Simulation summary

Task: estimate the r²SCAN+rVV10 result for the band of the antisymmetric Ga-C stretch of CH3 bonded to Ga (2 modes per cell) at the reacting site after the step Hf-O-H* + GaMe3 → Hf-O-GaMe2* + CH4 (earlier: HfCl4 binds at O-H and loses Cl as HCl, then H2O replaces the grafted group's Cl with OH, releasing HCl (three times)) on hydroxylated (101) face of α-cristobalite SiO2 with 4.9 OH nm⁻² present as single silanols (1.6 nm² surface cell) (remark: the product may have lower forms; less sure, as it couples to atoms that were held).
Answer: contribution of the assigned motion to the band 48 %

Task: estimate the HSE result for MoPt2-type WPt2 (remark: not checked against measurements).
Answer: areal ballistic conductance for transport normal to the (001) plane 0.443 ×10¹⁵ S/m², areal ballistic conductance for transport normal to the (100) plane 1.14 ×10¹⁵ S/m², areal ballistic conductance for transport normal to the (010) plane 0.737 ×10¹⁵ S/m², areal ballistic conductance for transport normal to the (110) plane 1.01 ×10¹⁵ S/m², areal ballistic conductance for transport normal to the (101) plane 1.09 ×10¹⁵ S/m² and areal ballistic conductance for transport normal to the (011) plane 0.685 ×10¹⁵ S/m²

Task: estimate the ωB97M-V//ωB97X-D3(BJ) result for gaseous Rh(NH2)2F4 (remark: the doublet is spin-contaminated, so the true gap may be twice this).
Answer: energy of the doublet relative to the quartet 43.7 kJ mol⁻¹

Task: estimate the r²SCAN result for an O atom (bonded to 2 In and 2 Zn; 2.97 Å from the defect) at an O vacancy holding one H (charge +1; as H on metal; the missing O was bonded to 2 In and 2 Zn; nearest metals Zn at 2.0 Å, In at 2.1 Å, Zn at 2.1 Å, In at 2.5 Å and Zn at 2.9 Å) in amorphous indium zinc oxide with an atomic In:Zn ratio of 1:2 (remark: not checked against measurements; a learned potential made the glass; without the cell's charged background, about 0.2 eV higher per unit of positive charge; with the core hole its sign may differ).
Answer: O 1s binding energy shift without final-state effects, relative to the O average in the defect-free film -0.01 eV and initial-state O 1s core-level binding energy shift relative to the same atom in the defect-free structure 0.04 eV

Q: What does PBE0-D3(BJ)/SMD//B3LYP-D4 give for Si–O bond cleavage in water of the SiON model cluster Si(NH2)2(OH)–OSiH3 by HF with added H3PO4 (3 additional explicit water molecules, 1 M preassociated etchant, associative pathway) (remark: this method missed its lab check)?
A: The G_rel of the 4th intermediate (adduct, 25 °C, separated reactants as reference) is -68.7 kJ mol⁻¹, the Gibbs energy change from the separated reactants to the fifth intermediate (adduct) at 25 °C is -59.3 kJ mol⁻¹, the free-energy change at 25 °C on going from the separated reactants to the sixth transition state (cleavage of the Si-O bond) is -33.8 kJ mol⁻¹ and the Gibbs energy ΔG of the post-reactive complex relative to the reactants at infinite separation (25 °C) is -74.0 kJ mol⁻¹.

Task: estimate the r²SCAN result for an O atom (bonded to 1 In and 3 Ga; to 1 In and 2 Ga without the defect; 2.40 Å from the defect) at an O vacancy with one H 2.7 Å away (charge -1; as H on metal; the missing O was bonded to 1 In and 2 Ga; the metals nearest to the vacant site are Ga at 0.8 Å, In at 2.3 Å, Ga at 2.8 Å, Ga at 3.2 Å and Ga at 3.5 Å) in amorphous indium gallium oxide with an atomic In:Ga ratio of 1:2 (remark: such values missed their lab check; a learned potential made the glass; metals trap two of the electrons, and in HSE06 such forms are almost never as stable as charge +1).
Answer: electric quadrupole coupling constant C_Q of the O-17 nucleus 4.39 MHz and EFG asymmetry parameter η 0.37

Q: What does HSE06 on r²SCAN geometries give for a Ga atom (bonded to 4 O; 3.33 Å from the defect) at an O vacancy holding one H (charge -1; as H on metal; the missing O was bonded to 4 Ga; nearest metals Ga at 1.4 Å, Ga at 1.8 Å, Ga at 2.3 Å, Ga at 2.5 Å and Ga at 3.3 Å) in amorphous indium gallium oxide with an atomic In:Ga ratio of 1:5 (remark: such values missed their lab check; a learned potential made the glass; it may ionize in a larger cell; metals trap two of the electrons, and in HSE06 such forms are almost never as stable as charge +1)?
A: The quadrupole interaction constant C_Q of the ⁷¹Ga nucleus is 26.4 MHz.

Q: What does r²SCAN on HSE06 geometries give for interstitial Ti in diamond-cubic Ge (Fd-3m) (at the measured lattice, charge +2, spin 1, about C3v symmetry, nucleus: Ti with 10 Ge at 2.57 to 2.93 Å, part of the defect and with the most spin) (remark: transition-metal guests' couplings missed their lab check; a mean over unlike nuclei or directions; the orbital term is left out, and may be large; in a test radical the isotropic part was over 25% off the all-electron value)?
A: The A_dip(⁴⁷Ti) (A∥ = A_iso + 2A_dip) is 1.99 MHz.

Task: estimate the RPBE//rev-vdW-DF2 result for Ir(Me-amd)(CO)2* → Ir(CH3NC(CH3)NCH2)(CO)2* + H* on Ir(111) with 6.2 CN nm⁻² preadsorbed (1.61 nm² cell, Me-amd: N,N'-dimethylacetamidinate) (remark: the layer rearranges into a higher form than its reference, and a lower one may exist; the search may have missed a lower arrangement of the layer; the top lies below the separated reactants or products).
Answer: activation energy from the adsorbed reactant 1.20 eV, reverse barrier referenced to the products adsorbed separately -1.58 eV and ETS − E(gas-phase reactant) -1.81 eV

Q: What does LAK on r²SCAN geometries give for an In atom (bonded to 5 O at 2.06 to 2.19 Å) in amorphous indium gallium zinc oxide with an atomic ratio of In:Ga:Zn = 1:2:1 (undefected host, quenched structure no. 8) (remark: such values missed their lab check, which had only other elements; a learned potential made the glass)?
A: The C_Q (e²qQ/h) of ¹¹⁵In is 77 MHz.

Task: estimate the ωB97M-V/SMD//B3LYP-D4 with no outer waters result for the aqueous equilibrium [Ru(OH)4(H2O)2] + C4H6O6 ⇌ [Ru(C4H3O6)(OH)(H2O)2] + 3 H2O (ligand, in any protonation state: L-tartrate) (remark: not checked against measurements, and ωB97M-V/SMD's mean absolute error on binding constants is 9.3 log units).
Answer: log_10 K (25 °C) 13.0 and standard Gibbs free energy change for the reaction at 25 °C -74.4 kJ mol⁻¹

Q: What does HSE give for V_N near the interface of coherently strained Al0.5Ga0.5N on GaN(0001) (depth 6.1 Å in GaN, interface 2 = N-polar (000-1) GaN meeting Al0.5Ga0.5N, 4 Ga nearest neighbours) (remark: one site in one model)?
A: The total spin moment in charge state 0 is 1 Bohr magnetons, the nearest Ga–Ga spacing across the vacancy for q = 0 is 2.93 Å and the Hirshfeld spin population of the most spin-polarized atom, Ga, charge state 0 is 0.15 Bohr magnetons.

Task: estimate the rev-vdW-DF2//r²SCAN+rVV10 result for the reaction O-H* + Ti(OiPr)4 → O-Ti(OiPr)3* + iPrOH (first ligand exchange) on hydroxylated β-Ga2O3(010) with 5.8 terminal and 5.8 bridging OH/nm² (1.37 nm² supercell) (remark: r2SCAN+rVV10 missed its lab check on barriers; the path ends above the lowest product, and the step's own rise may be far lower).
Answer: energetic span of the reaction path, desorption included (largest rise from any state to a later one) 1.19 eV

Task: estimate the r²SCAN+rVV10 result for a Se vacancy with added NH near the interface of amorphous HfO2 on monolayer WSe2 (1.6 Å from interface 1 in monolayer WSe2) (remark: one site in one model; a metastable level in HSE06; the passivant doesn't stay bonded at the defect; the same calculation in HSE06 missed its lab check).
Answer: thermodynamic charge transition level ε(-1/-2) relative to the valence band maximum of monolayer WSe2 1.22 eV

Q: What does r²SCAN+rVV10 give for one Si atom on free-standing monolayer h-BN with a four-atom hole (one N and its three neighbours) whose 6 rim atoms each carry one H (at the transition state for passing through)?
A: The wavenumber of the guest's highest vibration in the harmonic approximation (sheet immobilised) is 297 cm⁻¹ and the 2nd highest guest harmonic frequency in the rigid-sheet approximation is 285 cm⁻¹.

Q: What does r²SCAN on HSE06 geometries give for Ga on Al's site next to O on N's site in wurtzite AlN (P63mc) (charge 0, spin 1/2, about Cs symmetry, nucleus: Ga with 3 N at 1.96 to 1.97 Å, part of the defect and with the most spin) (remark: this charge is never the stable one)?
A: The ⁶⁹Ga nuclear quadrupole coupling eQV_zz/h is 16.1 MHz and the net unpaired spin inside the atomic Voronoi polyhedron is 0.394 electrons.

Task: estimate the BEEF-vdW on rev-vdW-DF2 geometries result for an ordered monolayer of the thiol C7H8S (R-SH → RS* + H*, R = benzyl, H* on a surface anion) on rutile TiO2, clean (110) surface (Γ = 2.61 molecules nm⁻², 1/cell) (remark: this kind of calculation missed its lab check; sensitive to the slab's thickness; such changes were mostly too negative).
Answer: vacuum level shift ΔE_vac on coating, excluding band bending -0.51 eV

Task: estimate the r²SCAN+rVV10 result for ferroelectric orthorhombic (Pca2_1) Hf0.5Zr0.5O2(111) sandwiched between short-circuited Ir(111) electrodes (6 cation planes thick, ordered alloy, fcc Ir strained to fit the film, abrupt single-domain model, polarization counted from cubic fluorite, with 1 O removed for each outermost cation at its top interface, polarized toward the top interface, planes counted from the interface that the polarization points away from) (remark: not checked against measurements).
Answer: DOS at the Fermi level in cation layer 1 0.051 per eV per cation, DOS at the Fermi level in cation layer 2 0.0031 per eV per cation, DOS at the Fermi level in cation layer 3 0.00020 per eV per cation, DOS at the Fermi level in cation layer 4 0.00038 per eV per cation, DOS at the Fermi level in cation layer 5 0.0085 per eV per cation and DOS at the Fermi level in cation layer 6 0.16 per eV per cation

Q: What does PBEsol (partly with r²SCAN force constants) + T-matrix give for a Sn_C center in diamond (carbon) (neutral charge state) (remark: not checked against measurements; from a small supercell, whose images affect the defect strongly)?
A: The lowest phonon resonance frequency (sharp or broad resonance) in the scattering phase shifts is 6.3 THz.

Task: estimate the r²SCAN+rVV10//rev-vdW-DF2 result for Cl-precovered Mo(110) (5.3 Cl per nm²) with adsorbed CH3O (supercell area of 1.12 nm²) (remark: the same calculation in rev-vdW-DF2 missed its lab check on clean surfaces).
Answer: ΔEf (vs. CH4(g), H2O(g), H2(g)) -0.21 eV and change in adsorbate binding energy from the clean surface (positive = weakened, negative = strengthened) 0.36 eV

Task: estimate the r²SCAN result for Si on P's site at the P core of the Lomer edge dislocation in GaP (F-43m) (Burgers vector 1/2⟨110⟩, line along ⟨110⟩, glide plane (001), core structure: 5/7 ring, one defect per 15.4 Å of line) (remark: the crystal between the cell's cores is strongly sheared).
Answer: nearest-neighbour distance of Si in the bulk, charge state -1 2.35 Å and Löwdin charge of Si in the bulk, charge state -1 -0.08 e

Q: What does r²SCAN on HSE06 geometries give for Mn on Ge's site in rutile GeO2 (P42/mnm) (charge -1, spin 2, about D2h symmetry, nucleus: O with 2 Ge at 1.81 Å and 1 Mn at 2.04 Å, 2.04 Å from the atom with the most spin, mean of 2 alike) (remark: in a test radical the isotropic part was over 25% off the all-electron value)?
A: The isotropic part of the ¹⁷O hyperfine tensor is -26.4 MHz and the electron–nuclear dipolar coupling constant T for ¹⁷O (A∥ = A_iso + 2T) is -1.82 MHz.

Task: estimate the binary-encounter-Bethe (BEB) theory on G0W0 levels//ωB97X-D3(BJ) result for gaseous Al(OEt)2 (name: diethoxoaluminium) (remark: this method missed its lab check).
Answer: σ_max (total electron-impact ionization) 18.4 Å²

Q: What does HSE06 on r²SCAN+rVV10 geometries give for γ-InSe (R3m) with 3.12 at.% of the Se sublattice occupied by Cl (5.3×10^20 cm^-3) (bulk layered crystal, charge-neutral dopants in a periodic supercell, site adjacent to 3 In (upper half of its layer in z), lattice of the undoped host from r2SCAN+rVV10, spin-orbit omitted) (remark: not checked against measurements)?
A: The scattering potential of the dopant for conduction electrons (product of cell volume and r.m.s. matrix element, wave vector change 0.94 Å⁻¹, 0.76 eV from the band edge) is 110 eV Å³.